DFT results

formula, space group, theory, remark, magnetization M [μB per atom]
EuAuGe, No. 194, r2SCAN, -, 0.0
Rb2CoCl6, No. 225, r2SCAN+U, the magnetic order is undecided, 0.1
Ru2MnSb, Fm-3m, PBE, -, 1.0
PtP4F12, No. 217, r2SCAN+D4, -, 0.0
Cu8(AsPO7)(P2O7)3, No. 1, r2SCAN, the magnetic order is undecided, 0.0
NaCuNb2O6, No. 146, r2SCAN, -, 0.0
NpCoB4, I4/mmm, r2SCAN, -, 0.0
AlSbTeSe2, Pnma, r2SCAN+rVV10, -, 0.0